Computed values

Within HSE06-D3(BJ)//r²SCAN+rVV10, the etch step (*Si)2(*SiBr)SiBr + H2O(g) → (*Si)2(*SiBr)Si(OH) + HBr(g) (H2O replacing Br) on (2×1)-reconstructed Si(100) surface with each dimer atom capped by a single Br (1.18 nm² surface cell) (remark: not checked against measurements) is found to have an initial-state adsorption energy Ead (negative for binding) of -0.25 eV, an overall reaction energy (isolated reactants to isolated products) of 0.30 eV, a ΔE_rxn from isolated reactants to adsorbed products (before desorption) of -0.02 eV and an energy required to desorb the volatile reaction product of 0.32 eV.
The reaction GeH3SiH3(g) → GeH2SiH3* + H* (dissociative adsorption) at neighbouring atoms of two dimers in one row (bare Ge and bare Ge) on adsorbate-free Ge(001)-(2×1) (2.56 nm² surface cell) was studied in RPBE//r²SCAN+rVV10 (remark: not checked against measurements), where its pre-reaction adsorption energy, negative when bound equals 0.19 eV and its reaction energy ΔE, separated reactants → product equals -0.67 eV.
The reaction O-WCl4* + NH3 → O-WCl3(NH2)* + HCl (co-reactant's ligand exchange; following O-H* + WCl5 → O-WCl4* + HCl; the grafted W is bonded to one O and one OH of the surface) on alpha-cristobalite SiO2 (101) surface, single silanol coverage 4.9 /nm² (1.63 nm² surface cell) was studied in HSE06-D3(BJ)//r²SCAN+rVV10 (remark: not checked against measurements), where its pre-reaction adsorption energy, negative when bound equals -1.74 eV, its reaction energy ΔE, separated reactants → separated products equals 0.03 eV, its reaction energy at the most stable site found, from separated reactants to separated products equals 0.03 eV, its energy of reaction from isolated reactants to adsorbed products, before any product desorbs equals -0.50 eV and its E_des (product) equals 0.52 eV.